Calculated properties

r²SCANh gives Be2BPN4 in I-4, #82 a calculated electronic band gap of 5.12 eV.
r²SCAN+rVV10 gives BaLa2ZnSe5 in I4/mcm, #140 a formation energy of -2.04 eV per atom.
DFT (r2SCAN) predicts that K2Th2Se5 in Cmc21 has a density ρ of 5.10 g/cc, a signed distance to the hull of all other phases (positive above) of 40 meV/atom and a cohesive energy of the solid of 4.80 eV per atom.
DFT (r2SCAN) gives MoGaGe in P3_212, #153 a V/N of 15.0 Å3/atom.
hybrid DFT (HSE06) gives SrPdTe in P2_13, #198 a calculated electronic band gap of 1.03 eV.
DFT (r2SCAN) predicts that defect chalcopyrite cadmium indium selenide has a high-frequency dielectric constant ε_∞ (r2SCAN) of 6.71.
DFT (r2SCAN) gives the (10-11) surface of Pt3In2 in P63/mmc a surface formation energy of 1.27 J/m2.
DFT (r2SCAN) predicts that Ni3CuAl3Si in R3, #146 has a shear modulus μ of 69 GPa and a Young's modulus (Y) of 182 GPa.
DFT (r2SCAN) predicts that In6Al29P36H3(10-10) in P3m1, #156 has a surface formation energy of 0.77 J/m2.
r²SCAN+rVV10 gives Ba4CaHg2Si2 in I4/mcm, #140 a formation energy of -0.45 eV per atom.
DFT (r2SCAN) gives Li2BaMg2Si2(10-11) in R-3m, #166 (remark: on (10−11), N next to Ba and Mg, H to Ba and Si) an energy barrier for dissociating gaseous NH3 on the surface (r²SCAN) of 0.13 eV, a dissociation barrier of adsorbed NH3 (r2SCAN) of 0.80 eV and a r2SCAN transition-state energy for NH3 dissociation of 0.13 eV.
DFT (r2SCAN) predicts that a neutral Si monovacancy in SiAsH in P3m1, #156 (Si-rich regime) has an E_form of 2.22 eV.
r²SCAN+rVV10 gives Sn2TeI2 in R-3m, #166 a magnetic moment of 0.00 μ_B/atom.
DFT (PBEsol) predicts that a neutral In monovacancy in Zr7RhInSn in P4/mmm, #123 has a change in total supercell magnetisation on introducing a vacancy of 0.00 Bohr magnetons.
hybrid DFT (HSE06) predicts that Ac2SiO4Te in Pbcm has a calculated lowest direct bandgap of 3.46 eV and a calculated E_g (with SOC) of 3.35 eV.
DFT (r2SCAN) predicts that Fe2Zn in C2/m has a shear modulus μ of 44 GPa and a Young's modulus (Y) of 120 GPa.
RPBE predicts that TaW2Pd(001) in P4/nmm, #129 has a RPBE molecular adsorption energy of H2O of -0.13 eV.
DFT (PBEsol) predicts that MgRu2Al2 in I4/mmm, #139 has a V/N of 14.3 Å3/atom.
DFT (r2SCAN) gives BaNi2AsP(001) in I4mm, #107 (slab: large) a H adsorption energy (r2SCAN) of 0.02 eV, an adsorption energy of CO calculated with the r²SCAN functional of -1.02 eV and a difference in adsorption energy (H minus CO) at the r2SCAN level of 1.04 eV.
DFT (r2SCAN) gives CaMg15Ge16AsN31 in P1, #1 a density ρ of 4.43 g/cc, a signed distance to the hull of all other phases (positive above) of 57 meV/atom and a cohesive energy of the solid of 4.45 eV per atom.
hybrid DFT (HSE06) predicts that Li2CaZrF8 in I-4, #82 has a formation energy of -3.72 eV per atom.
DFT (r2SCAN) gives GeNb6O16 in C2/c, #15 a magnetic moment of 0.00 μ_B/atom.
DFT (r2SCAN) predicts that LiNbO3-type magnesium titanium trioxide(10-14) in R3c, #161 (remark: may be polar) has a surface formation energy of 2.62 J/m2.
r²SCAN+rVV10 gives CsYTi2O6 in P4/mmm, #123 a calculated electronic band gap of 3.22 eV.
r²SCAN+rVV10 gives Li3As4O12 in P-1, #2 a formation energy of -1.54 eV per atom.
DFT (r2SCAN) gives KVO2(SeO3) in P21 a STH binding energy of 0.79 eV and a depth of the hole polaron level of 1.82 eV.
DFT (r2SCAN) predicts that a neutral O monovacancy in Bi7Ta3O18 in P1, #1 has a change in total supercell magnetisation on introducing a vacancy of 0.00 Bohr magnetons.
DFT (r2SCAN) gives CrNb10VAsTe15 in Pm, #6 a bulk modulus of 58 GPa.
r²SCAN+rVV10 gives Ba8Sb2Te2S3 in C2/m, #12 a shear modulus μ of 16 GPa and a Young's modulus (Y) of 41 GPa.
derived from HSE06, and from the study of doping limits (r²SCAN, against HSE06's band edges) gives Li3AlGeSe5 in Pna2_1, #33 a doping-limit window width of 1.34 eV.
DFT (PBEsol) predicts that WMo2C2O2(0001) in R-3m, #166 has a surface formation energy of 9.58 J/m2.
r²SCAN+rVV10 predicts that CsHf3ZrN5 in R3m, #160 has a formation energy of -1.73 eV per atom.